DFT results

Formula & Symmetry & Case & Method & Remark & Result & measured \\
\hline
SrAl₂Si₂ & P3̄m1, No. 164 & Cd atom occupying an Al lattice site, 1 out of 12 & DFT-LDA & - & mean density of states in a window of roughly ±0.4 eV centred on EF 0.187 states/eV per atom & - \\
Hf3S2Se3Te & P3m1 & Sb substituting for S (site 2 of 2), 1 in 8 & PBE+D3(BJ) & - & mean density of states in a window of roughly ±0.4 eV centred on EF 0.228 states/eV per atom & - \\
rock-salt tantalum carbide & - & neutral H at an interstitial site, simulation box of 32 atoms & DFT (PBEsol) & - & mean density of states in a window of roughly ±0.4 eV centred on EF 0.289 states/eV per atom & - \\
Sn₂GeSi & P3m1, No. 156 & Bi atom occupying a Sn lattice site (next to 4 Sn), 6.25% Bi doping & r2SCAN meta-GGA & - & mean density of states in a window of roughly ±0.4 eV centred on EF 0.169 states/eV per atom & - \\
Si₇C₆Ge & Imm2, No. 44 & - & PBE+D3 & - & mean density of states in a window of roughly ±0.4 eV centred on EF 0.070 states/eV per atom & - \\
HfZr₂CN₂ & P3m1, No. 156 & neutral Zr vacancy (next to 3 C and 3 N), simulation box of 24 atoms & rev-vdW-DF2 & - & mean density of states in a window of roughly ±0.4 eV centred on EF 0.175 states/eV per atom & - \\
NbV₃O₈ & C2/m, No. 12 & - & WC & - & mean density of states in a window of roughly ±0.4 eV centred on EF 0.496 states/eV per atom; spin polarisation of the electronic states near the Fermi level 89.29 %; maximum spin magnetic moment on a single atom 1.268 μB & - \\
TiSi & Cmmm & - & DFT (PBE) & - & mean density of states in a window of roughly ±0.4 eV centred on EF 0.603 states/eV per atom & - \\
RuRhAl₂ & P4/mmm, No. 123 & - & r2SCAN meta-GGA & doubtful & mean density of states in a window of roughly ±0.4 eV centred on EF 0.355 states/eV per atom & - \\
Pu2C3-type lanthanum sesquicarbide & - & neutral La vacancy, simulation box of 40 atoms & DFT (PBEsol) & - & mean density of states in a window of roughly ±0.4 eV centred on EF 0.479 states/eV per atom & - \\
TaSnS₄ & P3̄m1, No. 164 & neutral H at an interstitial site, simulation box of 24 atoms & r2SCAN+D3(BJ) & - & mean density of states in a window of roughly ±0.4 eV centred on EF 0.241 states/eV per atom & - \\
SnSi₂Ge₃ & P3m1, No. 156 & Al atom occupying a Sn lattice site, 1 out of 4 & DFT (PBEsol) & - & mean density of states in a window of roughly ±0.4 eV centred on EF 0.099 states/eV per atom & - \\
CaHfCu7Hg3 & Pm & - & DFT (PBE) & - & mean density of states in a window of roughly ±0.4 eV centred on EF 0.474 states/eV per atom & - \\
Zr₃N₂ & R3̄c, No. 167 & Sn atom occupying a Zr lattice site, 8.33% Sn doping & DFT (PBEsol) & - & mean density of states in a window of roughly ±0.4 eV centred on EF 0.463 states/eV per atom & - \\
NiAl2 & I4/mmm & Ga substituting for Al, 1 in 18 & rev-vdW-DF2 & - & mean density of states in a window of roughly ±0.4 eV centred on EF 0.277 states/eV per atom & - \\
CoPd3 & Pm-3m & - & SCAN & doubtful: the cells may be in different spin or electronic states, so their differences needn't come from the stated change & mean density of states in a window of roughly ±0.4 eV centred on EF 1.346 states/eV per atom; spin polarisation of the electronic states near the Fermi level -71.17 %; maximum spin magnetic moment on a single atom 2.253 μB & CoPd3 (phase not stated): ordered moment = 2 μB (for Co, neutron diffraction) \\
Ca₂SnGe₂ & P4/mbm, No. 127 & neutral Sn on the Ca site, simulation box of 30 atoms & AM05 & - & mean density of states in a window of roughly ±0.4 eV centred on EF 0.422 states/eV per atom & - \\
MoRu2Co & P4/mmm & - & DFT (PBEsol) & - & mean density of states in a window of roughly ±0.4 eV centred on EF 0.862 states/eV per atom & - \\
TiCuSb & P6₃/mmc, No. 194 & Hf atom occupying a Ti lattice site, 1 out of 12 & DFT (PBE) & - & mean density of states in a window of roughly ±0.4 eV centred on EF 0.951 states/eV per atom & - \\
MoSi4C5 & P3m1 & N substituting for C (site 3 of 5), 1 in 20 & GFN1-xTB (tight binding) & - & mean density of states in a window of roughly ±0.4 eV centred on EF 0.310 states/eV per atom & - \\
C49 TiSi2 & Cmcm & Ga substituting for Si (12-fold site), 12.5% Ga & DFT-LDA & - & mean density of states in a window of roughly ±0.4 eV centred on EF 0.276 states/eV per atom & - \\
YRe₂GeC & Cmcm, No. 63 & - & PW91 & - & mean density of states in a window of roughly ±0.4 eV centred on EF 0.562 states/eV per atom & - \\
Cu3Au-type Ag₃In & - & neutral H at an interstitial site, simulation box of 32 atoms & DFT-LDA & doubtful: the k-mesh, or the interpolation on it, may be too coarse & mean density of states in a window of roughly ±0.4 eV centred on EF 0.291 states/eV per atom & - \\
A15 niobium-germanium & Pm3̄n, No. 223 & neutral Ge vacancy, simulation box of 32 atoms & r2SCAN meta-GGA & - & mean density of states in a window of roughly ±0.4 eV centred on EF 1.029 states/eV per atom & - \\
Re2C & P63/mmc & neutral O interstitial, 24-atom cell & r2SCAN meta-GGA & - & mean density of states in a window of roughly ±0.4 eV centred on EF 0.342 states/eV per atom & - \\
Cr4MoW3N8 & P-3m1 & - & r2SCAN meta-GGA & doubtful & mean density of states in a window of roughly ±0.4 eV centred on EF 0.630 states/eV per atom & - \\
NbSiAs & P4/nmm, No. 129 & Zr atom occupying a Nb lattice site, 1 out of 8 & DFT (PBEsol) & - & mean density of states in a window of roughly ±0.4 eV centred on EF 0.243 states/eV per atom & - \\
Si₄CGe₃ & R3m, No. 160 & neutral Si vacancy (site 1 of 4), simulation box of 32 atoms & DFT (PBEsol) & - & mean density of states in a window of roughly ±0.4 eV centred on EF 0.216 states/eV per atom & - \\
B2 MnZn & - & - & DFT (PBE) & - & mean density of states in a window of roughly ±0.4 eV centred on EF 0.606 states/eV per atom; maximum spin magnetic moment on a single atom 3.259 μB & Mn0.50Zn0.50 (alloy, β1, CsCl type, Pm-3m): ordered moment = 3.4 μB (for Mn, canted, total Mn moment, neutron diffraction) \\
NbMoTe4 & P-6m2 & - & r2SCAN+SOC & - & mean density of states in a window of roughly ±0.4 eV centred on EF 0.442 states/eV per atom & - \\
Si₂CGe & Cm, No. 8 & - & r2SCAN meta-GGA & - & mean density of states in a window of roughly ±0.4 eV centred on EF 0.156 states/eV per atom & - \\
Ti₈C₅ & R3̄m, No. 166 & B atom occupying a C lattice site (site 3 of 3), 1 out of 10 & DFT (PBEsol) & - & mean density of states in a window of roughly ±0.4 eV centred on EF 0.553 states/eV per atom & - \\